At the r2SCAN+rVV10 level, amorphous Hf-W-La-O (cation ratio Hf:W:La = 50:27:23) (remark: a learned potential made the glass; this method failed its lab check; its conductivities tend to be low) shows a κ<sub>AF</sub> at room temperature of 0.658 W m⁻¹ K⁻¹ and a thermal diffusivity κ/(ρc) at room temperature of 0.292 mm²/s.
According to r2SCAN+rVV10, amorphous Zr-Ta-O (cation ratio Zr:Ta = 60:40) (remark: a learned potential made the glass; this method failed its lab check; its conductivities tend to be low) has a κ<sub>AF</sub> at room temperature of 0.889 W m⁻¹ K⁻¹ and a thermal diffusivity κ/(ρc) at room temperature of 0.362 mm²/s.
At the r2SCAN+rVV10 level, amorphous Ti-Nb-Ta-O (cation ratio Ti:Nb:Ta = 67:27:6) (remark: a learned potential made the glass; this method failed its lab check; its conductivities tend to be low) shows a κ<sub>AF</sub> at room temperature of 1.00 W m⁻¹ K⁻¹ and a thermal diffusivity κ/(ρc) at room temperature of 0.410 mm²/s.
According to r2SCAN+rVV10, amorphous TiO<sub>2</sub> (remark: a learned potential made the glass; this method failed its lab check; its conductivities tend to be low) has a κ<sub>AF</sub> at room temperature of 1.24 W m⁻¹ K⁻¹ and a thermal diffusivity κ/(ρc) at room temperature of 0.460 mm²/s.
According to r2SCAN+rVV10, amorphous Ge34As29Se37 (remark: a learned potential made the glass; this method failed its lab check; its conductivities tend to be low) has a κ<sub>AF</sub> at room temperature of 0.186 W m⁻¹ K⁻¹ and a thermal diffusivity κ/(ρc) at room temperature of 0.127 mm²/s.
At the r2SCAN+rVV10 level, amorphous Zn77In13Si10 oxide (remark: a learned potential made the glass; this method failed its lab check; its conductivities tend to be low) shows a κ<sub>AF</sub> at room temperature of 0.706 W m⁻¹ K⁻¹ and a thermal diffusivity κ/(ρc) at room temperature of 0.274 mm²/s.
According to r2SCAN+rVV10, amorphous Al-Zr-Nb-O (cation ratio Al:Zr:Nb = 67:27:6) (remark: a learned potential made the glass; this method failed its lab check; its conductivities tend to be low) has a κ<sub>AF</sub> at room temperature of 1.18 W m⁻¹ K⁻¹ and a thermal diffusivity κ/(ρc) at room temperature of 0.472 mm²/s.
According to r2SCAN+rVV10, amorphous Se-Ge-Ga (35 at.% Ge and 7 at.% Ga, balance Se) (remark: a learned potential made the glass; this method failed its lab check; its conductivities tend to be low) has a κ<sub>AF</sub> at room temperature of 0.185 W m⁻¹ K⁻¹ and a thermal diffusivity κ/(ρc) at room temperature of 0.131 mm²/s.
According to r2SCAN+rVV10, amorphous Ta-Hf-Ti-O (cation ratio Ta:Hf:Ti = 83:11:6) (remark: a learned potential made the glass; this method failed its lab check; its conductivities tend to be low) has a κ<sub>AF</sub> at room temperature of 0.676 W m⁻¹ K⁻¹ and a thermal diffusivity κ/(ρc) at room temperature of 0.304 mm²/s.
According to r2SCAN+rVV10, amorphous (Hf<sub>0.62</sub>Ti<sub>0.38</sub>)O<sub>2</sub> (remark: a learned potential made the glass; this method failed its lab check; its conductivities tend to be low) has a κ<sub>AF</sub> at room temperature of 0.858 W m⁻¹ K⁻¹ and a thermal diffusivity κ/(ρc) at room temperature of 0.335 mm²/s.
According to r2SCAN+rVV10, amorphous Ti-Hf-Ta-O (cation ratio Ti:Hf:Ta = 57:26:17) (remark: a learned potential made the glass; this method failed its lab check; its conductivities tend to be low) has a κ<sub>AF</sub> at room temperature of 0.919 W m⁻¹ K⁻¹ and a thermal diffusivity κ/(ρc) at room temperature of 0.356 mm²/s.
At the r2SCAN+rVV10 level, amorphous Ta-Si-O (cation ratio Ta:Si = 95:5) (remark: a learned potential made the glass; this method failed its lab check; its conductivities tend to be low) shows a κ<sub>AF</sub> at room temperature of 0.635 W m⁻¹ K⁻¹ and a thermal diffusivity κ/(ρc) at room temperature of 0.296 mm²/s.
According to r2SCAN+rVV10, amorphous HZO (Hf:Zr = 93:7) (remark: a learned potential made the glass; this method failed its lab check; its conductivities tend to be low) has a κ<sub>AF</sub> at room temperature of 0.875 W m⁻¹ K⁻¹ and a thermal diffusivity κ/(ρc) at room temperature of 0.341 mm²/s.
According to r2SCAN+rVV10, amorphous Si:H (35 at.% H, 2.146 g/cc) (remark: a learned potential made the glass; this method failed its lab check; its conductivities tend to be low) has a κ<sub>AF</sub> at room temperature of 0.553 W m⁻¹ K⁻¹ and a thermal diffusivity κ/(ρc) at room temperature of 0.301 mm²/s.
At the r2SCAN+rVV10 level, amorphous S-Sb (24 at.% Sb, balance S) (remark: a learned potential made the glass; this method failed its lab check; its conductivities tend to be low) shows a κ<sub>AF</sub> at room temperature of 0.175 W m⁻¹ K⁻¹ and a thermal diffusivity κ/(ρc) at room temperature of 0.126 mm²/s.
At the r2SCAN+rVV10 level, amorphous Si38B37H25 at 2.259 g/cm³ (remark: a learned potential made the glass; this method failed its lab check; its conductivities tend to be low) shows a κ<sub>AF</sub> at room temperature of 0.597 W m⁻¹ K⁻¹ and a thermal diffusivity κ/(ρc) at room temperature of 0.294 mm²/s.
At the r2SCAN+rVV10 level, amorphous Ti61La39 oxide (remark: a learned potential made the glass; this method failed its lab check; its conductivities tend to be low) shows a κ<sub>AF</sub> at room temperature of 0.861 W m⁻¹ K⁻¹ and a thermal diffusivity κ/(ρc) at room temperature of 0.357 mm²/s.
According to r2SCAN+rVV10, an amorphous solid of 24.0% Y2O3, 21.0% Al2O3, 55.0% SiO2 by moles (remark: a learned potential made the glass; this method failed its lab check; its conductivities tend to be low) has a κ<sub>AF</sub> at room temperature of 0.788 W m⁻¹ K⁻¹ and a thermal diffusivity κ/(ρc) at room temperature of 0.376 mm²/s.
According to r2SCAN+rVV10, amorphous Zn-Si-Ga-O (cation ratio Zn:Si:Ga = 46:30:24) (remark: a learned potential made the glass; this method failed its lab check; its conductivities tend to be low) has a κ<sub>AF</sub> at room temperature of 0.695 W m⁻¹ K⁻¹ and a thermal diffusivity κ/(ρc) at room temperature of 0.298 mm²/s.
According to r2SCAN+rVV10, amorphous Nb-Ta-Ti-O (cation ratio Nb:Ta:Ti = 69:18:13) (remark: a learned potential made the glass; the cells have voids; this method failed its lab check; its conductivities tend to be low) has a κ<sub>AF</sub> at room temperature of 0.753 W m⁻¹ K⁻¹ and a thermal diffusivity κ/(ρc) at room temperature of 0.353 mm²/s.
According to r2SCAN+rVV10, amorphous Y-Al-Hf-O (cation ratio Y:Al:Hf = 47:31:22) (remark: a learned potential made the glass; this method failed its lab check; its conductivities tend to be low) has a κ<sub>AF</sub> at room temperature of 0.863 W m⁻¹ K⁻¹ and a thermal diffusivity κ/(ρc) at room temperature of 0.361 mm²/s.
At the r2SCAN+rVV10 level, amorphous B<sub>0.708</sub>N<sub>0.292</sub>:H (28 at.% H, 2.017 g/cc) (remark: a learned potential made the glass; this method failed its lab check; its conductivities tend to be low) shows a κ<sub>AF</sub> at room temperature of 1.11 W m⁻¹ K⁻¹ and a thermal diffusivity κ/(ρc) at room temperature of 0.516 mm²/s.
At the r2SCAN+rVV10 level, amorphous SiC<sub>1.381</sub> (2.582 g/cc) (remark: a learned potential made the glass; this method failed its lab check; its conductivities tend to be low) shows a κ<sub>AF</sub> at room temperature of 1.22 W m⁻¹ K⁻¹ and a thermal diffusivity κ/(ρc) at room temperature of 0.611 mm²/s.
According to r2SCAN+rVV10, amorphous ZTO (Sn:Zn = 60:40) (remark: a learned potential made the glass; this method failed its lab check; its conductivities tend to be low) has a κ<sub>AF</sub> at room temperature of 0.839 W m⁻¹ K⁻¹ and a thermal diffusivity κ/(ρc) at room temperature of 0.324 mm²/s.